First-principles data

OH/4H-SiC(0001) (1 OH on every top-layer Si), F atom (in F5W; bonded to W; accepting an H bond from O; one of 4 alike) of the adsorbed product of the step O-H* + WF6 → O-WF5* + HF, coverage 1.02 per nm² | r2SCAN on r2SCAN+rVV10 geometries (remark: an idealized termination; the product may have lower forms; less sure, as electrons probably drifted into a level that the hole pulls down) | q$_{Bader}$(F) with the core hole (hole charge included) 0.03 e | screening electrons gained by the adsorbate with the core hole (Bader count, which overstates charge transfer) 0.23
clean (110)-oriented In$_{0.5}$Ga$_{0.5}$As surface, F atom (bonded to Ga of the surface) of reacted ClF3 (split into Cl (on As and In), F (on Ga), F (on In) and F (on Ga and In)), coverage 0.69 per nm² | r2SCAN on r2SCAN+rVV10 geometries (remark: the alloy is an ordered stand-in; other products may be lower) | Q$_{Bader}$ of F (ground state) -0.75 e | q$_{Bader}$(F) with the core hole (hole charge included) 0.00 e | screening electrons gained by the adsorbate with the core hole (Bader count, which overstates charge transfer) 0.26
amorphous HfO2 with 6.7 F per nm², F atom (bonded to 2 Hf of the surface) of reacted F2 (split into 2 × F (on Hf)), coverage 0.84 per nm² | r2SCAN on r2SCAN+rVV10 geometries (remark: one small patch, and a learned potential made the glass; the surface is metastable, as it has a lower form; other products may be lower) | Q$_{Bader}$ of F (ground state) -0.75 e | q$_{Bader}$(F) with the core hole (hole charge included) 0.00 e | screening electrons gained by the adsorbate with the core hole (Bader count, which overstates charge transfer) 0.25
hydroxylated rutile SnO2(110), with 4.7 terminal OH and 4.7 bridging OH per nm², F atom (in F5W; bonded to W; accepting an H bond from O; one of 4 alike) of the adsorbed product of the step O-H* + WF6 → O-WF5* + HF, coverage 0.78 per nm² | r2SCAN on r2SCAN+rVV10 geometries (remark: the product may have lower forms) | Q$_{Bader}$ of F (ground state) -0.63 e | q$_{Bader}$(F) with the core hole (hole charge included) 0.04 e | screening electrons gained by the adsorbate with the core hole (Bader count, which overstates charge transfer) 0.18 | range (max − min) of F 1s shifts over like atoms in the initial-state approximation 0.46 eV
fluorinated wurtzite ZnO(10-10), with 11.9 F per nm², surface F atom (bonded to Zr of the adsorbate; 0.1 Å below the adsorbate-free surface's top heavy atom; one of 2 alike) beside reacted ZrCl4 (split into Cl3F2Zr (with F2 from the slab, on O and Zn) and Cl (on Zn)), coverage 0.75 per nm² | r2SCAN on r2SCAN+rVV10 geometries (remark: the surface is metastable, as it has a lower form; other products may be lower) | Q$_{Bader}$ of F (ground state) -0.71 e | q$_{Bader}$(F) with the core hole (hole charge included) 0.00 e | range (max − min) of F 1s shifts over like atoms in the initial-state approximation 0.35 eV
clean (100)-oriented MgO surface, F atom (bonded to C; F-C 1.37 Å; one of 3 alike) of intact adsorbed hexafluoroacetylacetone (enol), coverage 0.71 per nm² | r2SCAN on r2SCAN+rVV10 geometries (remark: at best metastable, as a reacted form is lower; a bond of the surface opens) | Q$_{Bader}$ of F (ground state) -0.68 e | q$_{Bader}$(F) with the core hole (hole charge included) 0.04 e | screening electrons gained by the adsorbate with the core hole (Bader count, which overstates charge transfer) 0.10 | range (max − min) of F 1s shifts over like atoms in the initial-state approximation 0.16 eV